| Crystal | Symmetry | System | Theory | Remark | Result |
|---|---|---|---|---|---|
| Hf1 O4 Zr1 | #7 | titanium-carbon pair (Ti_{Hf}–C_{O}), chemically ordered alloy, most stable configuration at every charge state | HSE06 | not checked against measurements | change in defect formation energy at -1.5% volumetric strain under hydrostatic deformation, charge state -2, Fermi level at the VBM 83 meV; change in defect formation energy at +1.5% volumetric strain under hydrostatic deformation, charge state -2, Fermi level at the VBM -91 meV; E_form(ε_biax = -2%) − E_form(ε_biax = 0), (001) plane, q = -2, EF = EV 34 meV; E_form(ε_biax = +2%) − E_form(ε_biax = 0), (001) plane, q = -2, EF = EV -145 meV; formation energy relative to the unstrained crystal at -1% strain under [100] uniaxial stress, charge -2, Fermi energy at the valence band edge -26 meV; formation energy relative to the unstrained crystal at +1% strain under [100] uniaxial stress, charge -2, Fermi energy at the valence band edge 12 meV |
| α-Al2O3 | #167 | rhenium replacing aluminum, lowest-energy configuration for each charge state | HSE06 | the supercell may bias an open shell's anisotropy; not checked against measurements | ΔE^f (q = 0, hydrostatic, ΔV/V0 = -1.5%) 210 meV; ΔE^f (q = 0, hydrostatic, ΔV/V0 = +1.5%) -201 meV; strain-induced shift in formation energy under -2% in-plane biaxial strain on (001), charge state q = 0 422 meV; strain-induced shift in formation energy under +2% in-plane biaxial strain on (001), charge state q = 0 -436 meV; ΔE_form (-1% strain, uniaxial stress ∥ [100], q = 0, most stable orientation) 65 meV; ΔE_form (+1% strain, uniaxial stress ∥ [100], q = 0, most stable orientation) -84 meV |